Computed values

Crystal & Case & Theory & Remark & Change in forward barrier height due to zero-point energy, for hydrogen [eV] & Change in forward barrier height due to zero-point energy, deuterated [eV] & Change in reverse barrier height due to zero-point energy, H case [eV] & Zero-point shift of the backward barrier, ²H [eV] & Zero-point vibrational energy (ZPVE) correction to the energy of reaction, with H [eV] & ZPE correction to the reaction energy (D) [eV] \\
\hline
SiO2/Si0.75Ge0.25(110) strained to Si & Si dangling bond (backed by three Si, a centre of the Pb family) near the interface, 0.9 Å into the Si0.75Ge0.25 from interface 1, total charge 0, reaction: Si-H + HF → Si-F + H2 & r2SCAN & one path at one site in one model; only H's modes are counted; not checked against measurements & -0.128 & -0.091 & -0.001 & -0.001 & -0.127 & -0.090 \\